First-principles data

| Compound | Case | Functional | Remark | Result |
|---|---|---|---|---|
| hydroxylated (101) face of α-cristobalite SiO2 with 4.9 OH nm⁻² present as single silanols | band of the antisymmetric Mo-Cl stretch of Cl bonded to Mo (the lower in wavenumber of 2 such; one mode per cell) at the reacting site before the step O-MoCl4* + H2O + H2O → O-MoCl3(OH)* + HCl + H2O (earlier: MoCl5 binds at O-H and loses Cl as HCl), computational cell 1.6 nm² in area | rev-vdW-DF2 | such values missed their lab check in r2SCAN+rVV10; less sure, as it couples to atoms that were held | harmonic wavenumber 372 cm-1 |
| adsorbate-free Si(001)-(2x1) | band of the scissor of SiH2 bonded to C and Ge (one mode per cell) at the reacting site after the step SiH3CH3(g) → SiH2CH3* + H* (at neighbouring atoms of two dimers in one row (bare Ge and bare Ge)), computational cell 2.4 nm² in area | rev-vdW-DF2 | the product may have lower forms | harmonic wavenumber 904 cm-1 |
| β-Si3N4(0001) functionalized with NH2 at 6.0/nm² and NH at 6.0/nm² | band of the umbrella of CH3 bonded to Si (2 modes per cell) at the reacting site after the step N-H* + SiMe2(NMe2)2 → N-SiMe2(NMe2)* + HNMe2, computational cell 1.5 nm² in area | rev-vdW-DF2 | such values missed their lab check in r2SCAN+rVV10; the product may have lower forms | harmonic wavenumber (intensity-weighted mean) 1233 cm-1 |